Computed values

Task: estimate the HSE06 ΔSCF on r2SCAN geometries result for an O atom (neighbours Ga at 1.85 Å (which has 4 O), In at 2.11 Å (4 O), In at 2.12 Å (5 O); 3.86 Å from the defect) at an O vacancy holding one H (charge +1; as H on metal; the missing O was bonded to 2 In and 1 Ga; nearest metals In at 2.0 Å, In at 2.2 Å, Ga at 2.9 Å, Ga at 3.1 Å and Zn at 3.2 Å) in reduced-density amorphous InGaZnO4 (ρ = 5.53 g cm⁻³) (remark: not checked against measurements; a learned potential made the glass; without the cell's charged background, about 0.2 eV higher per unit of positive charge).
Answer: oxygen 1s core-level binding energy minus its mean value in the film without defects 0.11 eV